Calculated properties

Sc2O3 (scandium(III) oxide) (R-3c, rhombohedral), (01-12) slab, O-terminated, with Sc beneath by r2SCAN -> outward relaxation of surface O atoms relative to the slab center -0.09 Å